First-principles data

[CCSD(T) (Psi4, jul-cc-pV(D+d)Z)] reaction between H3Si-OSiH3 and HF: activation barrier = 0.786 eV, net energy change on reaction = -0.285 eV
[LDA (CP2K, on a learned potential's structure)] W Σ3(112) with H_i at each of GB sites 1 and 3: RA = 1.131 fΩ m²